We ran DD-PBE0 on HSE06 geometries on the Li(Ga)-H(i) associate in hexagonal gallium nitride (charge +1, spin 1, about Cs symmetry, nucleus: Ga with 4 N at 1.91 to 1.96 Å, 3.84 Å from the atom with the most spin, mean of 2 alike) (remark: the isotropic part lacks core polarization) and found that its Fermi contact term for ⁶⁹Ga is -9.90 MHz and its ⁶⁹Ga anisotropic hyperfine parameter b (A∥ = a + 2b) is 0.74 MHz.

We ran DD-PBE0 on HSE06 geometries on the Ge(Ga)-Ti(Ga) associate in beta-gallium oxide (charge +1, spin 1/2, on the Ga site with 4 O at a mean 1.84 Å and the Ga site with 6 O at a mean 2.00 Å, about C1 symmetry, nucleus: Ga with 4 O at 1.82 to 1.88 Å, 3.32 Å from the atom with the most spin) (remark: rough, as it's sensitive to the k-mesh; the isotropic part lacks core polarization) and found that its Fermi contact term for ⁶⁹Ga is 43.2 MHz and its ⁶⁹Ga anisotropic hyperfine parameter b (A∥ = a + 2b) is 1.33 MHz.